Computed values

(110) Rb4HCl3 surface (space group No. 123), thickness t = 9.7 Å; PET-MAD-S 1.6 (machine-learned potential); surface energy σ: 0.13 J m⁻²
(10-10) wurtzite InN surface (space group No. 186), thickness t = 6.1 Å; DFT-PBE (remark: doubtful: it includes the strain energy of another functional's geometry); surface energy σ: 1.18 J m⁻²
(11-20) Ti2CN surface (space group No. 166), thickness t = 7.6 Å; MACE-MPA-0 (machine-learned potential); surface energy σ: 3.18 J m⁻²
InGaAlSb3 (space group P3m1), (11-20) surface, 8.9 Å film; DFT (LDA) (remark: doubtful: it includes the strain energy of another functional's geometry); surface energy σ: 0.61 J m⁻²
(010) ordered TaAs0.5P0.5 surface (space group No. 44), thickness t = 6.8 Å; PET-OMAD-S (machine-learned potential); surface energy σ: 2.62 J m⁻²
(110) half-Heusler MnNiSb surface, thickness t = 8.2 Å; DFT (LDA) (remark: doubtful: it includes the strain energy of another functional's geometry); surface energy σ: 1.73 J m⁻²
(111) antifluorite Ir2P surface, thickness t = 6.5 Å; DFT (LDA) (remark: doubtful: it includes the strain energy of another functional's geometry); surface energy σ: 2.64 J m⁻²
CuPt intermetallic (space group No. 123), (110) face, thickness t = 3.9 Å; PET-OMat-S (machine-learned potential); surface energy σ: 1.82 J m⁻²
CoCu intermetallic (space group No. 187), (11-20) face, thickness t = 7.5 Å; optB86b-vdW (remark: doubtful: it includes the strain energy of another functional's geometry); surface energy σ: 2.28 J m⁻²
(110) chalcopyrite InCuTe2 surface, thickness t = 8.9 Å; DFT-PBE; surface energy σ: 0.28 J m⁻²
(11-20) V2CO surface (space group No. 166), thickness t = 8.7 Å; SevenNet-l3i5 (machine-learned potential); surface energy σ: 2.18 J m⁻²
(10-10) Zr3Te2S surface (space group No. 155), thickness t = 3.7 Å; r2SCAN+SOC (remark: doubtful: it includes the strain energy of another functional's geometry); surface energy σ: 0.91 J m⁻²
AuGa (space group Pnma), (010) surface, 7.5 Å film; PET-OMat-S (machine-learned potential); surface energy σ: 0.68 J m⁻²
monoclinic ZrO2 (space group P21/c), (010) surface, 7.8 Å film; DFT-PBE (remark: doubtful: it includes the strain energy of another functional's geometry); surface energy σ: 2.27 J m⁻² [expt.: ZrO2 (monoclinic, P21/c): mean surface energy 3.4 J/m² (surface enthalpy, anhydrous surface, averaged over facets, calorimetry on nanoparticles)]
sodium aluminum silicide NaAlSi (space group No. 129), (100) face, thickness t = 10.2 Å; AM05 (remark: doubtful: it includes the strain energy of another functional's geometry); surface energy σ: 0.72 J m⁻²
copper indium sulfide CuInS2 (space group No. 194), (11-20) face, thickness t = 5.9 Å; CHGNet 0.3.0+D3(BJ) (machine-learned potential); surface energy σ: 0.36 J m⁻²